Q: What does PBEsol on HSE06 geometries give for the gold–nitrogen complex (Au_Si–N_Si) in diamond cubic silicon (spin-1/2 center with charge +1 and roughly C1 symmetry)?
A: The total spin population on the Au atoms is 0.15 electrons, the total spin population on the N atoms is 0.01 electrons and the total spin population on the Si atoms is 0.84 electrons.